First-principles data

formula & space group & system & theory & remark & result \\
\hline
hydroxylated hexagonal La2O3(0001), with 10.0 OH per nm² & - & O atom (in C7H12NOZr; bonded to H and Zr; accepting 2 H bonds from O) of the adsorbed product of the step O-Zr(C5H5)(NMe2)2* + H2O → O-Zr(C5H5)(NMe2)(OH)* + HNMe2 (earlier: ZrCp(NMe2)3 binds at O-H and loses NMe2 as HNMe2), coverage 0.83 per nm² & r2SCAN ΔSCF on r2SCAN+rVV10 geometries & its lab check passed, but had no case like this; one of several forms of this termination; the surface is metastable, as it has a lower form; the product may have lower forms; a little less sure, as it converged slowly & O 1s BE (vs. E$_{vac}$ of the adsorbate-free surface, one-point calibration to experiment) 534.57 eV \\
a-In-Ga-O (cation ratio In:Ga = 1:5) & - & Ga atom (neighbours O at 1.82, 1.86 and 2.01 Å; H at 1.52 Å; nearest metal Ga at 2.97 Å; 1.52 Å from the defect) at interstitial H (charge -1; as H on metal; nearest metals Ga at 1.5 Å, Ga at 2.2 Å, Ga at 2.6 Å, Ga at 3.2 Å and Ga at 3.3 Å) & r2SCAN ΔSCF & not checked against measurements; a learned potential made the glass; usually not the lowest form at this charge; without the cell's charged background, about 0.2 eV higher per unit of positive charge & Ga 2p core-level binding energy shift relative to the Ga average in the defect-free film -0.56 eV \\
amorphous Ga-Zn oxide (Ga:Zn = 5:1) & - & O atom (bonded to 3 Ga; 2.65 Å from the defect) at an O vacancy holding one H (charge +1; as H on metal; the missing O was bonded to 2 Ga and 1 Zn; nearest metals Ga at 2.0 Å, Ga at 2.0 Å, Zn at 2.6 Å, Ga at 3.1 Å and Ga at 3.3 Å) & DFT (r2SCAN) & not checked against measurements; a learned potential made the glass; without the cell's charged background, about 0.2 eV higher per unit of positive charge; with the core hole its sign may differ & O 1s binding energy shift in the initial-state approximation, relative to the O mean in the pristine film 1.13 eV; initial-state O 1s core-level binding energy shift relative to the same atom in the defect-free structure 0.24 eV \\
rhombohedral YOF & R$\bar{3}$m, rhombohedral & beryllium atom occupying an yttrium lattice site & r2SCAN with HSE06 band edges & the host's gap may be too narrow; the carriers probably lie mostly on the host's atoms; this method missed its lab check & ε(1+/1−) − E$_v$ 1.44 eV; E$_c$ − ε(1+/1−) 5.20 eV \\
AlN(10$\bar{1}$0) with every surface Al capped by one OH and every surface N by one H & - & reaction O-H* + AlMe3 → O-AlMe2* + CH4 (first ligand exchange), 0.93 nm² cell & rev-vdW-DF2//r2SCAN+rVV10 & r2SCAN+rVV10 missed its lab check on barriers & activation energy E$_a$ measured from the adsorbed state 0.62 eV; TS energy relative to isolated reactants -0.65 eV; ΔE‡_rev (adsorbed products → TS) 2.19 eV \\
adsorbate-free (100) surface of Si$_{0.5}$Ge$_{0.5}$ with p(2×2)-ordered tilted dimers & - & surface Ge atom (bonded to 2 Si and Ge, and to C of the adsorbate; 0.5 Å below the adsorbate-free surface's top heavy atom) beside intact adsorbed hexafluorobutadiene, coverage 0.82 per nm² & r2SCAN+rVV10 & one random arrangement of the alloy & d(Ge–Si) 2.40 Å; length of the Ge–Ge bond 2.44 Å; surface–adsorbate Ge–C bond length 2.02 Å \\
Co(iPr-amd)2 adsorbed on Si-terminated CoSi2(111) precovered with 2.0 N(CH3)2 per nm² & - & 1.49 nm² cell, iPr-amd: N,N'-diisopropylacetamidinate & RPBE//rev-vdW-DF2 & the same calculation in rev-vdW-DF2 missed its lab check on clean surfaces; may be bound too weakly, as this method favours another spin; it binds differently on the clean surface & change in E$_{ads}$ with respect to the pristine surface (positive = less strongly bound) -0.02 eV \\
Si2N2O & Cmc21 & B on Si's site next to N on O's site, charge -1, spin 1/2, about C1 symmetry, nucleus: N with 1 B at 1.51 Å and 1 Si at 1.69 Å, part of the defect and with the most spin & PBEsol on HSE06 geometries & - & a$_{iso}$(¹⁴N) 20.3 MHz; axial part b of the ¹⁴N hyperfine interaction (A∥ = a$_{iso}$ + 2b) 34.1 MHz; C$_Q$(¹⁴N) 4.59 MHz; Voronoi spin population of the atom 0.739 electrons \\
amorphous multicomponent oxide with In, Ga and Zn cations in a mole ratio of 2:3:1 & - & In atom (bonded to 6 O at 2.13 to 2.37 Å), defect-free, quenched sample 8 & DFT (r2SCAN) & such values missed their lab check, which had only other elements; a learned potential made the glass & ¹¹⁵In C_Q 167 MHz; η$_Q$ 0.48 \\
bare Pt(111) & - & ordered monolayer of the sulfonic acid C8H18O3S (R-SO3H → RSO3* + ½ H2, R = octyl), 4.28 molecules per nm², 2 per cell & rev-vdW-DF2 & not checked against measurements; includes a rearrangement of the surface & energy change per molecule on reaction of the gas with the uncoated surface (negative if energy is released) -1.08 eV; ΔE$_{rxn}$ per unit area (vs uncoated surface + gas, negative if exothermic) -4.6 eV/nm² \\
MgZn3Se4 & P-43m & interstitial Ru, an ordered alloy & DD-RSH-CAM & a lower state may be missing; less sure for a partly filled d or f shell; this method missed its lab check & ε(2+/1+) − E$_v$ 1.26 eV; E$_c$ − ε(2+/1+) 2.12 eV; ε(1+/0) − E$_v$ 2.20 eV; E$_c$ − ε(1+/0) 1.18 eV \\
an extra C atom in amorphous Ta4N5 & - & in one cell, at the highest saddle of the easiest endless path, with nearby atoms N 1.45, Ta 2.09, Ta 2.22, Ta 2.25, Ta 2.33 Å away, without zero-point energy & DFT (r2SCAN) & not checked against measurements; a most stable site has a host atom moved to another place, and a lower one may have been missed; for H in metallic glasses such barriers are mostly above the measured ones; a learned potential made the glass & activation energy for diffusion 4.68 eV \\
a-HfO$_2$, initially bare, with O swapped for 2 F at 7.5 nm⁻² & - & recoil ejection of HfF5 from the surface, kick along the outward normal to the group HfF5 as a whole with ligands that it shared with its neighbours, which has 2 Hf-F and 4 F-Hf bonds to the surface and whose Hf lies 1.82 Å below the highest atom, 1.19 nm² cell at 0 K, one trajectory after a recoil of 16.5 eV & r2SCAN molecular dynamics & may be off, as the trajectory didn't conserve energy well; a learned potential made the glass & height gain of the HfF$_5$ after 15.78 fs 0.52 Å; height gain of the HfF$_5$ after 31.91 fs 1.01 Å; height gain of the HfF$_5$ after 50.57 fs 1.51 Å; height gain of the HfF$_5$ after 73.06 fs 2.05 Å; height gain of the HfF$_5$ after 95.57 fs 2.55 Å; height gain of the HfF$_5$ after 118.37 fs 3.02 Å \\
amorphous multicomponent oxide with In, Ga and Zn cations in a mole ratio of 4:1:1 & - & O atom (bonded to 2 In and 1 Ga; 3.31 Å from the defect) at an O vacancy (charge +2; the missing O was bonded to 2 In and 1 Ga; nearest metals In at 2.0 Å, Ga at 2.1 Å, In at 2.7 Å, Zn at 3.1 Å and Ga at 3.1 Å) & DFT (r2SCAN) & such values missed their lab check; a learned potential made the glass & C_Q(¹⁷O) 6.00 MHz; η$_Q$ 0.25 \\
gaseous FeCpMe(CO) & - & name: carbonyl(cyclopentadienyl)(methyl)iron & G0W0@ωB97X-D3(BJ)//ωB97X-D3(BJ) & not checked against measurements & IE of occupied level 19, numbered from the top with degenerate levels merged 14.1 eV; IE of occupied level 20, numbered from the top with degenerate levels merged 15.5 eV; IE of occupied level 21, numbered from the top with degenerate levels merged 15.6 eV; IE of occupied level 22, numbered from the top with degenerate levels merged 15.9 eV; IE of occupied level 23, numbered from the top with degenerate levels merged 17.8 eV; IE of occupied level 24, numbered from the top with degenerate levels merged 18.2 eV \\
Si$_3$N$_4$ on polar GaN surfaces & - & Si atom (bonded to 4 N at 1.72 to 1.94 Å; 0.0 Å from the defect's centre; 0.6 Å into the amorphous Si3N4 from the interface at the N face (000-1) of GaN) at a Si dangling bond (backed by three N) (charge +1; 0.6 Å into the amorphous Si3N4 from the interface at the N face (000-1) of GaN) in a stack & PBEsol ΔSCF on HSE06 geometries & atoms' shifts narrowly missed their lab check; one small model of the interface; the frozen core made Si's shifts 12% too large in test molecules & defect-induced shift in the Si 2p binding energy of the same atom 0.94 eV; initial-state Si 2p binding energy shift relative to the same atom in the defect-free structure 1.10 eV; final-state relaxation contribution to the Si 2p BE shift vs. the same atom with no defect -0.16 eV \\